Computed values

- (101)-oriented alpha-cristobalite SiO2 with 4.9 Q3 Si-OH surface sites per nm², band of the O-H stretch of weakly hydrogen-bonded OH bonded to Si (one mode per cell) at the reacting site before the step Si-O-H* + HfCl4 → Si-O-HfCl3* + HCl (earlier: SiCl4 binds at O-H and loses Cl as HCl, then H2O replaces the grafted group's Cl with OH, releasing HCl (three times)), 1.6 nm² surface cell: DFT-PBEsol (remark: not checked against measurements) surface-normal component of the infrared intensity per cell 2.8 km/mol